HSE06 gives AgMg2ScSe4 in Cmmm a calculated least direct gap of 2.43 eV and a calculated band gap with spin-orbit coupling of 1.86 eV.

HSE06 predicts that PON in P4_1 has a calculated least direct gap of 7.25 eV.

r2SCAN+U gives Pb2FeTaO6 in I4mm a calculated least direct gap of 2.60 eV.

HSE06 predicts that scheelite-type RbTcO4 has a calculated least direct gap of 4.93 eV.

HSE06 predicts that AsO2 in Pnma has a calculated least direct gap of 5.72 eV and a calculated band gap with spin-orbit coupling of 5.52 eV.

HSE06 gives AgGaSnSiP4 in I-4 a calculated least direct gap of 1.33 eV and a calculated band gap with spin-orbit coupling of 1.25 eV.

HSE06 gives BiInWO6 in Pna2_1 a calculated least direct gap of 3.79 eV.

HSE06+D3 predicts that AgHg2GaTe4 in I-42m has a calculated least direct gap of 0.73 eV, a calculated band gap with spin-orbit coupling of 0.45 eV, a density of 7.22 g/cm³ and an energy above competing phases of 4 meV/atom.

HSE06 gives ordered Sb2Se0.75S2.25 in P-1 a calculated least direct gap of 1.81 eV.

HSE06 gives CsKPdC2 in P4_12_12 a calculated least direct gap of 2.44 eV.

HSE06 predicts that Mg6SeS5 in P-4m2 has a calculated least direct gap of 3.70 eV, a density of 1.86 g/cm³ and an energy above competing phases of 97 meV/atom.

r2SCAN+U gives Cu3Be2B6O14 in P-43m a calculated least direct gap of 2.06 eV.

HSE06 predicts that FeAsP in Pmn2_1 has a calculated least direct gap of 1.89 eV.

HSE06+D3 gives Li6BaBi2Te in R3m a calculated least direct gap of 1.68 eV, a density of 5.63 g/cm³ and an energy above competing phases of 23 meV/atom.

HSE06 predicts that LaPaO4 in R-3m has a calculated least direct gap of 5.27 eV, a calculated band gap with spin-orbit coupling of 4.90 eV, a density of 8.60 g/cm³ and an energy above competing phases of -129 meV/atom.

HSE06 gives Si5C2N4 in P6_3cm a calculated least direct gap of 4.75 eV, a density of 3.12 g/cm³ and an energy above competing phases of 27 meV/atom.